{"compound": "monoclinic Th₂CaI₆", "space_group": "C2/m", "method": "HSE06", "calculated band-gap energy [eV]": 0.8}
{"compound": "triclinic Fe₃Ca₂O₇", "space_group": "P1̄", "method": "r2SCAN", "calculated band-gap energy [eV]": 0.8}